First-principles data

[NbCl6]− in water (six-coordinate octahedral, total spin 0) was studied in ωB97M-V/SMD//B3LYP-D4 with no outer waters, where its WBO(Nb–Cl) equals 0.83.